{"compound": "Al(CH3CH(CH2)CH3)2(dmap) adsorbed on Al-terminated Ni2Al3(10-11)", "system": "dmap: 1-dimethylamino-2-propoxide", "method": "optB88-vdW//rev-vdW-DF2", "remark": "the same calculation in rev-vdW-DF2 missed its lab check on binding energies", "adsorption free energy in the harmonic approximation at 200 °C and 10 Pa [eV]": -0.62, "adsorption free energy in the harmonic approximation at 300 °C and 10 Pa [eV]": -0.31, "adsorption free energy in the harmonic approximation at 400 °C and 10 Pa [eV]": 0.01}
{"compound": "CH3CHO adsorbed on the Al/Ru termination of RuAl(110)", "method": "RPBE//rev-vdW-DF2", "remark": "the same calculation in rev-vdW-DF2 missed its lab check on binding energies", "adsorption free energy in the harmonic approximation at 200 °C and 10 Pa [eV]": 0.76, "adsorption free energy in the harmonic approximation at 300 °C and 10 Pa [eV]": 1.03, "adsorption free energy in the harmonic approximation at 400 °C and 10 Pa [eV]": 1.31}
{"compound": "Al(C2H5)Cl2 adsorbed on Al/Cu-terminated θ-CuAl2 (101) slab", "method": "RPBE//rev-vdW-DF2", "remark": "the same calculation in rev-vdW-DF2 missed its lab check on binding energies", "adsorption free energy in the harmonic approximation at 200 °C and 10 Pa [eV]": 0.79, "adsorption free energy in the harmonic approximation at 300 °C and 10 Pa [eV]": 1.05, "adsorption free energy in the harmonic approximation at 400 °C and 10 Pa [eV]": 1.31}
{"compound": "Ir(acac)(CO)2 adsorbed on Ir(100)", "system": "acac: acetylacetonate", "method": "rev-vdW-DF2", "remark": "this method missed its lab check on binding energies", "adsorption free energy in the harmonic approximation at 200 °C and 10 Pa [eV]": -2.01, "adsorption free energy in the harmonic approximation at 300 °C and 10 Pa [eV]": -1.70, "adsorption free energy in the harmonic approximation at 400 °C and 10 Pa [eV]": -1.40}
{"compound": "CH3OH adsorbed on the TiSi2 (131) facet terminated by silicon and titanium (C54 structure, a axis shortest, c axis longest)", "method": "r2SCAN+rVV10//rev-vdW-DF2", "remark": "the same calculation in rev-vdW-DF2 missed its lab check on binding energies", "adsorption free energy in the harmonic approximation at 200 °C and 10 Pa [eV]": -0.25, "adsorption free energy in the harmonic approximation at 300 °C and 10 Pa [eV]": -0.02, "adsorption free energy in the harmonic approximation at 400 °C and 10 Pa [eV]": 0.21}
{"compound": "Ni(CH2CHCH2)2 adsorbed on the (100) facet of NiAl with Al as the terminating layer", "method": "RPBE//rev-vdW-DF2", "remark": "the same calculation in rev-vdW-DF2 missed its lab check on binding energies", "adsorption free energy in the harmonic approximation at 200 °C and 10 Pa [eV]": -0.72, "adsorption free energy in the harmonic approximation at 300 °C and 10 Pa [eV]": -0.42, "adsorption free energy in the harmonic approximation at 400 °C and 10 Pa [eV]": -0.13}